r2SCAN meta-GGA gives CuFeS2 (Pna2_1) a total magnetic moment per atom of 0.00 μB per atom.